Compound & System & Method & Remark & Result \\
\hline
the reaction CH3NCH2* → CH2NCH2* + H* on Ni/Si-terminated NiSi(111) & - & optB88-vdW//rev-vdW-DF2 & not checked against measurements & Δ$_{r}$E for separately adsorbed species -0.10 eV \\
Co(0001) with 7.1 Cl per nm² on its terrace & etch step *CoCl + *Cl → CoCl2(g) (the Co is an adatom, and takes Cl from the terrace), 0.84 nm² cell & RPBE//r2SCAN+rVV10 & not checked against measurements; the open-shell product is less sure & ΔE to the separated products 0.70 eV; energy to desorb the gaseous product from its lowest-energy adsorbed form found 0.91 eV \\
(0001) facet of LaF$_{3}$ & ligand transfer F* + Al(CH3)3 → CH3* + AlF(CH3)2, which hands CH3 to a top La atom (originally bonded to 9 F), in-plane supercell area: 1.33 nm2 & ωB97M-V//r2SCAN+rVV10 & not checked against measurements; the ligand ends on another atom & E$_{rxn}$, isolated reactants to isolated products 0.87 eV; desorption energy of the gaseous reaction product 1.14 eV \\
decomposition SiCl$_{3}$F* → SiCl$_{2}$F* + Cl* over Si-terminated IrSi(011), indexed with b < a < c & - & rev-vdW-DF2 & not checked against measurements & Δ$_{r}$E for separately adsorbed species -1.66 eV \\
reaction cyclo[CH(SiI$_{3}$)CHCHCHCH]* → (Cp)* + SiI$_{3}$* on Si-terminated CoSi$_{2}$(111) & - & optB88-vdW//rev-vdW-DF2 & not checked against measurements & Δ$_{r}$E for separately adsorbed species -0.54 eV \\
bare W(110) slab & reaction BuSH → C4H9* + S* + H* (in which further bonds part too; BuSH = butanethiol), 1.13 nm² periodic slab model & rev-vdW-DF2//r2SCAN+rVV10 & not checked against measurements; other bonds change too & ΔE$_{rxn}$ (separated reactants → adsorbed products, surface annealed) -4.87 eV \\
CH$_{2}$CHCHCH$_{2}$(a) → CH$_{2}$CHCCH$_{2}$(a) + H(a) on the Ru(10-15) facet & - & rev-vdW-DF2 & not checked against measurements & Δ$_{r}$E for separately adsorbed species 0.27 eV \\
the reaction SiH* → H* + Si* on Mo(110) & - & r2SCAN+rVV10//rev-vdW-DF2 & not checked against measurements & Δ$_{r}$E for separately adsorbed species -0.38 eV \\